Calculated properties

* gaseous InCl3(PH3), name: trichloro(phosphine)indium: binary-encounter-Bethe (BEB) theory on G0W0 levels//ωB97X-D3(BJ) (remark: this method missed its lab check) maximum total electron-impact ionization cross section 19.0 Å²
* gaseous HCHO, name: formaldehyde: binary-encounter-Bethe (BEB) theory on G0W0 levels//ωB97X-D3(BJ) (remark: this method missed its lab check) maximum total electron-impact ionization cross section 4.05 Å²
* gaseous AlCl2(dmp), name: dichloro(3-dimethylaminopropyl)aluminium: binary-encounter-Bethe (BEB) theory on G0W0 levels//ωB97X-D3(BJ) (remark: this method missed its lab check) maximum total electron-impact ionization cross section 26.1 Å²
* gaseous RuO3F2, name: difluorotrioxoruthenium: binary-encounter-Bethe (BEB) theory on G0W0 levels//ωB97X-D3(BJ) (remark: not checked against measurements; spin-contaminated) maximum total electron-impact ionization cross section 10.9 Å², energy of the electron-impact ionisation cross-section maximum 108 eV
* gaseous GeOF2, name: difluorooxogermanium: binary-encounter-Bethe (BEB) theory on G0W0 levels//ωB97X-D3(BJ) (remark: this method missed its lab check) maximum total electron-impact ionization cross section 6.56 Å²
* gaseous MoCl4(NCMe), name: (acetonitrile)tetrachloromolybdenum: binary-encounter-Bethe (BEB) theory on G0W0 levels//ωB97X-D3(BJ) (remark: not checked against measurements) maximum total electron-impact ionization cross section 26.1 Å², energy of the electron-impact ionisation cross-section maximum 70 eV
* gaseous SeCl(NCO), name: chloro(isocyanato)selenium: binary-encounter-Bethe (BEB) theory on G0W0 levels//ωB97X-D3(BJ) (remark: this method missed its lab check) maximum total electron-impact ionization cross section 11.7 Å²
* gaseous CuCp(C2Me2), name: (2-butyne)(cyclopentadienyl)copper: binary-encounter-Bethe (BEB) theory on G0W0 levels//ωB97X-D3(BJ) (remark: not checked against measurements) maximum total electron-impact ionization cross section 26.1 Å², energy of the electron-impact ionisation cross-section maximum 81 eV